DFT results

Formula & Theory & Remark & 0 K thermochemical threshold energy [eV] \\
\hline
Cl⁺ fragment ion production via e⁻ + NCl₃ → NCl₂ + Cl⁺ + 2e⁻ in the gas phase & B2GP-PLYP-D3(BJ)//ωB97X-D3(BJ) & not checked against measurements & 14.26 \\
O-atom loss on electron ionization of gaseous PbOF (products: PbF⁺ + O + 2 e⁻) & ωB97M-V//ωB97X-D3(BJ) & not checked against measurements & 10.22 \\
the gas-phase ion-pair formation e⁻ + InMe(AsH3) → InMe⁻ + AsH3⁺ + e⁻ & ωB97M-V//ωB97X-D3(BJ) & not checked against measurements & 9.72 \\
gas-phase dissociative electron attachment e⁻ + InMe(NMe2) → In(NMe2) + CH3⁻ & PBE0-D3(BJ)//ωB97X-D3(BJ) & not checked against measurements & 0.88 \\
gas-phase dissociative electron attachment e⁻ + AlEt → Al⁻ + C2H5 & ωB97M-V//ωB97X-D3(BJ) & not checked against measurements & 2.50 \\
the gas-phase dissociative ionization e⁻ + TaOBr2 → TaBr2⁺ + O + 2 e⁻ & r2SCAN-D4//ωB97X-D3(BJ) & not checked against measurements & 15.77 \\
the gas-phase ion-pair formation e⁻ + TeBr2 → TeBr⁺ + Br⁻ + e⁻ & ωB97M-V//ωB97X-D3(BJ) & not checked against measurements & 7.42 \\
the gas-phase ion-pair formation e⁻ + GaF2Br → GaF2⁺ + Br⁻ + e⁻ & r2SCAN-D4//ωB97X-D3(BJ) & not checked against measurements & 9.60 \\